{"formula": "InGeTaS5", "sg": "P-1", "xc": "r2SCAN", "quadrupole coupling size (Ge) [MHz]": 19.4, "highest NQR line (Ge) [MHz]": 3.21, "field gradient Vzz (Ta) [×10²¹ V/m²]": 6.84, "field gradient's asymmetry (Ta)": 0.41, "quadrupole coupling size (Ta) [MHz]": 524, "highest NQR line (Ta) [MHz]": 110}
{"formula": "AlTb", "sg": "Pbcm", "xc": "r2SCAN", "volume [Å³/atom]": 23.4}
{"formula": "Ni2PdTe3", "sg": "P21/m", "xc": "r2SCAN+rVV10", "reflectance (450 nm) [%]": 42, "reflectance (550 nm) [%]": 53, "reflectance (633 nm) [%]": 60, "reflectance (650 nm) [%]": 61}
{"formula": "Tl5Sb2Br12", "sg": "C2/m", "xc": "r2SCAN+rVV10", "mean Bader basin volume (Tl) [Å³]": 31.3, "mean Bader basin volume (Sb) [Å³]": 20.4, "mean Bader basin volume (Br) [Å³]": 37.0}
{"formula": "PuK2RbI6", "sg": "R3", "xc": "r2SCAN+rVV10", "sizes of spin moments (with spin-orbit coupling, Pu) [μB]": 4.76, "net spin moment (with spin-orbit coupling) [μB per formula unit]": 4.87}
{"formula": "TiMnSr4O8", "sg": "Cmmm", "xc": "r2SCAN+U", "electron mass (along a) [m_e]": 0.41, "electron mass (along c) [m_e]": 0.41}
{"formula": "lead titanium oxide", "sg": "P21/c", "xc": "r2SCAN", "distance to the next valence band [eV]": 0.00}
{"formula": "HfTi2Ga", "sg": "Cmcm", "xc": "r2SCAN", "resistivity times mean free path along worst axis [×10⁻¹⁶ Ω m²]": 32.5}
{"formula": "HfCe2Na3S6", "sg": "C2/m", "xc": "r2SCAN", "field gradient Vzz (Hf) [×10²¹ V/m²]": -5.72, "field gradient's asymmetry (Hf)": 0.16, "quadrupole coupling size (Hf) [MHz]": 466, "highest NQR line (Hf) [MHz]": 99.7}
{"formula": "In5Rh6Zr", "sg": "Cmmm", "xc": "r2SCAN", "permittivity at 633 nm (ε1)": 5.7, "permittivity at 633 nm (ε2)": 19}
{"formula": "VFeRh2", "sg": "I4/mmm", "xc": "r2SCAN", "reflectance (450 nm) [%]": 67, "reflectance (550 nm) [%]": 65, "reflectance (633 nm) [%]": 65, "reflectance (650 nm) [%]": 65}
{"formula": "NaCa2SbO", "sg": "P4/mmm", "xc": "r2SCAN shifted to the HSE06 gap", "computed onset above band gap [eV]": 0.04, "onset of direct absorption at 10 per μm [eV]": 2.51, "direct absorption at 589 nm [per μm]": 7.0, "efficiency of an ideal solar cell 0.5 μm thick by direct absorption [%]": 32.0}
{"formula": "C10H12O4", "sg": "P21/c", "xc": "r2SCAN+rVV10", "electron density of states mass [m_e]": 23, "effective density of conduction states at 300 K [per cm³]": 2.8e+21, "distance to the next conduction band [eV]": 0.00, "hole mass [m_e]": 9.1, "hole density of states mass [m_e]": 8.9, "effective density of valence states at 300 K [per cm³]": 6.7e+20}
{"formula": "Ca3Ag6In5", "sg": "Immm", "xc": "r2SCAN", "permittivity at 633 nm (ε1)": -9.6, "permittivity at 633 nm (ε2)": 15}
{"formula": "Co3Ni3Se8", "sg": "R-3m", "xc": "r2SCAN", "net moment [μB/atom]": 0.00}
{"formula": "Ca2Cu3Si", "sg": "Cm", "xc": "r2SCAN", "energy of formation [eV/atom]": -0.26}